{"compound": "Ti2BN", "space_group": "Cmcm", "system": "+3% uniaxial strain along [010]", "method": "PET-OMat-S (machine-learned potential)", "strain energy per atom [meV atom⁻¹]": 8.663, "stress along the uniaxial loading direction (positive for tension) [GPa]": 8.556}
{"compound": "Al5N3PSb", "space_group": "R3m", "system": "on the lattice of Al5N3PAs", "method": "r2SCAN meta-GGA", "density of states N(E) averaged over approximately E_F ± 0.2 eV [states/eV per atom]": 0.158}
{"compound": "GaMn3Hf2", "space_group": "R-3m", "system": "at 5 GPa", "method": "PET-OMat-S (machine-learned potential)", "mean atomic volume [Å^3/atom]": 14.1}
{"compound": "ReMo3S8", "space_group": "P-6m2", "method": "rev-vdW-DF2", "density of states N(E) averaged over approximately E_F ± 0.4 eV [states/eV per atom]": 0.293}
{"compound": "AlGa2Sb2As", "space_group": "C2221", "method": "PET-MAD-S 1.6 (machine-learned potential)", "bulk elastic modulus [GPa]": 55}
{"compound": "ZnHgSSe", "space_group": "P3m1", "system": "-4.5% biaxial strain in the (10-10) plane, other dimensions held", "method": "Stillinger-Weber (force field)", "remark": "without LO-TO splitting", "maximum zone-center phonon frequency (no LO-TO splitting) [cm⁻¹]": 443}
{"compound": "stannite copper cadmium tin selenide", "space_group": "I-42m", "system": "+6.75% shear strain between [100] and [001]", "method": "r2SCAN meta-GGA", "strain energy per atom [meV atom⁻¹]": 10.55, "shear stress [GPa]": 2.041}
{"compound": "K3Ag2AuAs2", "space_group": "C2/m", "system": "+2.4% biaxial strain in the (001) plane", "method": "r2SCAN meta-GGA", "longest As bond length in the first coordination shell [Å]": 2.550, "strain component in the direction normal to (001) [%]": -1.725}